Calculated properties

Y2Rh3Cu [R-3m], neutral missing Y atom (V_Y), 24-atom cell
functional: HSE
remark: doubtful: the average over energy may be far from the value at the Fermi level itself, and can even change the other way
density of states within about 0.4 eV of the Fermi energy: 0.521 states/eV per atom

6R-CaSi2 [R-3m], neutral H interstitial, 24-atom cell
functional: revTPSS
remark: doubtful
density of states within about 0.4 eV of the Fermi energy: 0.244 states/eV per atom

SrMg6Ag2 [P4/mmm]
functional: OFR2
density of states within about 0.4 eV of the Fermi energy: 0.424 states/eV per atom

Cu [Fm-3m], Sb substituting for Cu, 1 in 27
functional: HSE
remark: doubtful
density of states within about 0.4 eV of the Fermi energy: 0.260 states/eV per atom

Al5Ge [Cmmm], neutral Ge-on-Al antisite (Ge_Al) (site 3 of 3), 36-atom cell
functional: r²SCAN
density of states within about 0.4 eV of the Fermi energy: 0.378 states/eV per atom

Mg12PtIn3 [P4/mmm]
functional: r2SCAN+D3(BJ)+SOC
density of states within about 0.4 eV of the Fermi energy: 0.392 states/eV per atom

Cu7Al [Fm-3m], Zn substituting for Al (Zn_Al), 1 in 4
functional: BEEF-vdW
density of states within about 0.4 eV of the Fermi energy: 0.289 states/eV per atom

Sc2Co2Si [C2/m], neutral Si vacancy, 35-atom cell
functional: HSE
density of states within about 0.4 eV of the Fermi energy: 0.566 states/eV per atom

HfAgZn [P4/nmm], neutral Ag-on-Hf antisite (Ag_Hf), 24-atom cell
functional: GGA-PBEsol
density of states within about 0.4 eV of the Fermi energy: 0.532 states/eV per atom

RuRh2Al3 [P4/mmm], neutral Ru-on-Al antisite (Ru_Al) (14-fold site), 24-atom cell
functional: GGA-PBEsol
density of states within about 0.4 eV of the Fermi energy: 0.438 states/eV per atom

MgScAu4Al2 [R-3m], neutral Al-on-Au antisite (Al_Au) (next to 4 Al, 6 Au, 3 Mg and 1 Sc), 32-atom cell
functional: r2SCAN+rVV10
density of states within about 0.4 eV of the Fermi energy: 0.351 states/eV per atom

CaPd2Sn [P63/mmc]
functional: r2SCAN+rVV10
density of states within about 0.4 eV of the Fermi energy: 0.483 states/eV per atom

Co2GaGe2 [P-3m1], neutral Co vacancy, 30-atom cell
functional: r²SCAN
density of states within about 0.4 eV of the Fermi energy: 0.367 states/eV per atom

tantalum heminitride [P-31m], Cl substituting for N (Cl_N) (site 2 of 2), 1 in 9
functional: SG4
density of states within about 0.4 eV of the Fermi energy: 0.461 states/eV per atom

Zn3Al2Sn3N8 [Pm], Pb substituting for Sn (Pb_Sn) (site 1 of 3), 1 in 6
functional: OFR2
density of states within about 0.4 eV of the Fermi energy: 0.141 states/eV per atom

Ba2Au3Ge [Pmm2], Pd substituting for Au (Pd_Au) (next to 3 Au), 4.17% Pd
functional: HSE
density of states within about 0.4 eV of the Fermi energy: 0.393 states/eV per atom